DFT results

When gaseous Mo(PF3)5 (name: pentakis(trifluorophosphine)molybdenum) is calculated with ωB97M-V//ωB97X-D3(BJ), the √⟨r²⟩ of the excess-electron orbital at the anion's equilibrium structure is 2.0 Å.

When ruthenium in an interstitial position in rhombohedral Sb₂Te₃ (μ_i = μ_i(pure element) for every species) is calculated with hybrid DFT (HSE06) (remark: an unsure finite-size correction; a lower state may be missing; a hybrid suits this metal reservoir poorly; not checked against measurements), the formation energy for E_F in the middle of the band gap is 1.14 eV, the favoured charge state with the Fermi energy at the middle of the band gap is -2 e, the formation energy E_f of the defect with charge +1 for a Fermi level at the top of the valence band is 0.97 eV and the formation energy E_f of the defect with charge -2 for a Fermi level at the top of the valence band is 1.57 eV.